DFT results

[SevenNet-0 (machine-learned potential)] MgAlCH (P4/mmm), +0.75% uniaxial strain along [110] (remark: doubtful: it relaxed to a cell whose proportions differ from the given one's by over 8%): average volume per atom = 9.6 Å3/atom